DFT results

SevenNet-l3i5+D3(BJ) (machine-learned potential) run on F (space group R-3m), at 4 GPa finished: lowest ω_opt(Γ) (< 0 if imaginary) = 226.5 cm^-1
r2SCAN meta-GGA run on Ag5Pd (space group R32) finished: lowest ω_opt(Γ) (< 0 if imaginary) = 70.33 cm^-1
GGA-PBEsol run on MgHfO3 (space group R-3) finished: lowest ω_opt(Γ) (< 0 if imaginary) = 128.0 cm^-1, mean electronic dielectric constant ε_∞ = 4.016, n_∞ (orientational average) = 2.004, optical anisotropy Δn (n_e − n_o) = -0.151
MACE-MPA-0 (machine-learned potential) run on NaCd2AlS4 (space group I-42m) finished: lowest ω_opt(Γ) (< 0 if imaginary) = 52.93 cm^-1